compound; symmetry; system; functional; result
LaTiTaO6; No. 163; ε_biax = +0.5% in the (0001) plane; DFT-PBEsol; cell volume per atom 13.4 Å^3/atom
Pb2AuI7; No. 2; -; DFT (r2SCAN); "lattice parameter a 4.641 Å; b-axis length 7.678 Å; c-axis lattice parameter 12.46 Å; mass density 6.075 g/cc; mean nearest-neighbour distance 2.927 Å; mean Pb–neighbor distance (8 nearest neighbors) 3.447 Å"
LaCuSnS3; No. 11; in the unit cell of YCuSnS3; DFT-PBEsol; "mean nearest-neighbour distance 2.474 Å; avg. NN distance at the La site (6 neighbors) 2.788 Å"
CaYPS; No. 160; -; DFT-PBEsol; softest optical mode frequency at q = 0 (negative if unstable) 147.2 cm⁻¹
ScCuS2; No. 156; -; DFT (r2SCAN); "softest optical mode frequency at q = 0 (negative if unstable) 100.4 cm⁻¹; mean high-frequency relative permittivity 9.344; direction-averaged n(0) 3.057"
ordered PbSnS1.5Se0.5; No. 6; -; DFT-PBEsol; mean Pb–neighbor distance (6 nearest neighbors) 2.973 Å
ordered Sr1.5Ca1.5Ag2Zn; No. 12; -; DFT-PBEsol; heat of formation -0.20 eV per atom
In4Al2NSb3As2; No. 6; -; DFT (r2SCAN); "mean Sb–neighbor distance (4 nearest neighbors) 2.758 Å; mean As–neighbor distance (4 nearest neighbors) 2.566 Å"
SrSF; No. 12; -; DFT (r2SCAN); conduction-band effective mass 2.51 m0
FeCo4; No. 87; -; PBEsol+DMFT; "largest long-lived d-shell local moment in the paramagnetic state 1.611 μB; largest instantaneous d-electron local moment 2.297 μB; quasiparticle mass renormalisation 2.370"
YAg2; No. 139; -; hybrid DFT (HSE06); softest optical mode frequency at q = 0 (negative if unstable) 101.9 cm⁻¹
Ni3InSnSe2; No. 166; -; DFT (r2SCAN); density of states N(E) averaged over approximately EF ± 0.2 eV 0.480 states/eV per atom